Calculated properties

Crystal	Symmetry	System	Method	Remark	Result
rhombohedral Cs5CuSbAs	R3m, rhombohedral	-	rev-vdW-DF2	without LO-TO splitting	highest phonon wavenumber at q = 0 (without LO–TO splitting) 244 1/cm
orthorhombic FrNa3I4	Cmmm, orthorhombic	-	r²SCAN	-	ΔH_f -1.59 eV atom⁻¹
tetragonal ScRu2P2	I4/mmm, tetragonal	-	HSE	-	minimum optical phonon frequency ω_min at the Γ point (imaginary modes negative) 83.95 1/cm
orthorhombic Pd3Cu5	Cmmm, orthorhombic	uniaxially strained by +2.4% along [001]	r²SCAN	-	electronic density of states near the Fermi level (within about 0.2 eV) 0.350 states/eV per atom; strain energy 1.091 meV/atom; σ (uniaxial, tension positive) 1.030 GPa